{"formula": "CHF3 adsorbed on a free monolayer of WSe2", "case": "coverage 0.66 per nm², intact", "xc": "r2SCAN+rVV10", "closest nonbonded contact between adsorbate F and surface Se [angstrom]": 3.46, "largest change in C–F bond distance upon adsorption [angstrom]": 0.002, "largest change in C–H bond distance upon adsorption [angstrom]": 0.001}